Computed values

Q: What does PBEsol on rescaled r2SCAN geometries (VASP) give for substitutional S solute on the Ag site at a coherent (111) twin boundary in silver (Ag) (space group Fm$\bar{3}$m, #225) (remark: not checked against measurements)?
A: The E$_{seg}$ at the site nearest the fault plane, negative for binding is -0.040 eV.